- clean Al(111) surface after addition of 7.3 Cl/nm², recoil ejection of AlCl from the surface, kick along the outward normal to the group fragment of 1 Al and 1 Cl as a whole with ligands that it shared with its neighbours, which has 8 Al-Al and 1 Cl-Al bonds to the surface and whose Al lies 5.72 Å below the highest atom, 0.83 nm² cell at 0 K, one trajectory after a recoil of 3.503 eV: r2SCAN molecular dynamics magnetic moment within the fragment of 1 Al and 1 Cl's atomic spheres (at 171.07 fs) 0.00 μB, magnetic moment within the fragment of 1 Al and 1 Cl's atomic spheres (at 221.72 fs) 0.00 μB, magnetic moment within the fragment of 1 Al and 1 Cl's atomic spheres (at 284.05 fs) 0.00 μB, magnetic moment within the fragment of 1 Al and 1 Cl's atomic spheres (at 346.38 fs) 0.00 μB